Calculations on the Mg solute atom at the (100) surface of copper (Cu) in Fm-3m (Mg terrace adatom, non-reconstructed (9 -1 1) slab, steps ∥ [011], 11.4 Å terraces, 7.6 Å of step per adatom) with PBEsol (remark: converged only to about 0.04 eV) yield a ΔΦ relative to the clean surface of -0.63 eV.
With PBEsol, we obtain for adsorbed atomic N on the (110) surface of W in Im-3m (unreconstructed, with the step along [1-11], on the vicinal (5 4 -1) surface with terraces 11.6 Å wide, one N per 8.2 Å of step, with N at the step, bonded to 2 W of the step's edge and 1 W of the terrace) (remark: converged only to about 0.04 eV) a ΔΦ relative to the clean surface of 0.12 eV.